Computed values

Task: estimate the DFT (PBE) result for AlInGaTe2S2 (Pm) (remark: doubtful: the cell and its end members may not have kept one structure).
Answer: enthalpy of mixing ΔH_mix from the Pm end members In2GaTe2S2 and Al2GaTe2S2 12.35 meV per atom

Q: What does DFT (PBEsol) give for a neutral La vacancy (next to 1 N and 3 O) in La3Al3N2O6 (Cm) (28-atom cell)?
A: The average outward relaxation of the first-neighbor shell around the defect is 0.152 Å and the displacement d_max of the most displaced host atom is 0.296 Å.

Task: estimate the DFT (PBEsol) result for a neutral P antisite on the Al site in Al2NP (R-3m) (28-atom cell).
Answer: average outward relaxation of the first-neighbor shell around the defect 0.174 Å and displacement d_max of the most displaced host atom 0.265 Å

Q: What does AM05 give for CsK3Ag4O4 (Imm2) (remark: doubtful: it includes the strain energy of another functional's geometry)?
A: The enthalpy of mixing ΔH_mix from the I4/mmm end members CsAgO and KAgO is 15.87 meV per atom.

Q: What does DFT (PBEsol) give for N-site C (site 1 of 4) in α-trisilicon tetranitride (1 in 16)?
A: The lattice parameter a is 7.790 Å, the unit cell dimension c is 5.671 Å, the average distance from the dopant site to its 3 nearest neighbors is 1.819 Å and the relative change in volume per atom is 1.442 %.

Task: estimate the vdW-DF-C09 result for a (100)-oriented surface of AgIn (C2/m) (4.9 Å film) (remark: doubtful).
Answer: near-Fermi-level density of states (DOS, window half-width ≈ 0.2 eV) 0.443 states/eV per atom

Task: estimate the DFT-LDA result for Se-site P (next to 3 Pt) in TaPtSe4 (P-3m1) (1 in 16).
Answer: near-Fermi-level density of states (DOS, window half-width ≈ 0.4 eV) 0.444 states/eV per atom

Task: estimate the DFT (PBEsol) result for a (110)-oriented surface of Pd2GeSi (P4/mmm) (6.5 Å film).
Answer: vacuum work function 4.7 eV

Task: estimate the rSCAN result for a neutral Ga antisite on the As site (site 3 of 3) in Ga6PAs3Sb2 (P1) (24-atom cell).
Answer: calculated HOMO-LUMO energy gap ΔEHL 0.000 eV

Q: What does PET-OMAD-S (machine-learned potential) give for Nb-site W in Zr2NbC2N (P-3m1) (1 in 4)?
A: The energy of substitution is 1.3 eV.

Task: estimate the DFT (PBE) result for a neutral Sb vacancy in aluminium antimonide (Cmc21) (under +1.2% of biaxial strain in the (11-20) plane, 32-atom cell).
Answer: net spin magnetization integrated over the cell 0.992 μ_B and largest local spin magnetic moment μ_spin 0.098 μ_B

Q: What does DFT (PBEsol) give for a (11-20)-oriented surface of HfZrCN (R3m) (9.7 Å film) (remark: doubtful)?
A: The near-Fermi-level density of states (DOS, window half-width ≈ 0.2 eV) is 0.363 states/eV per atom.

Task: estimate the DFT (PBEsol) result for Ti2SnSi3O12 (P1).
Answer: enthalpy of mixing ΔH_mix from the P2 end members TiSiO4 and SnSiO4 -1.250 meV per atom

Task: estimate the r2SCAN meta-GGA result for the (10-10) surface of wurtzite InAs (P63mc) (3.7 Å film).
Answer: electron affinity 3.6 eV
As measured, InAs (F-43m) has an electron affinity of 4.9 eV (300 K).

Q: What does DFT-LDA give for Hf substituting for In in InGaO3 (R3c) (1 in 8)?
A: The lattice parameter a is 5.237 Å, the unit cell dimension c is 13.72 Å, the average distance from the dopant site to its 6 nearest neighbors is 2.086 Å and the relative change in volume per atom is 1.113 %.

Task: estimate the DFT (PBEsol) result for the (110) surface of PtNiZn2 (Pmmm) (8.6 Å film).
Answer: mean nearest-neighbour (NN) spacing 2.512 Å, slab thickness between the outermost nuclei 6.709 Å and minimum distance between any two atoms 2.431 Å